Calculated properties

Zr6Al2GaC3 (#12)
functional: PET-OMAD-S (machine-learned potential)
bulk modulus K: 114 GPa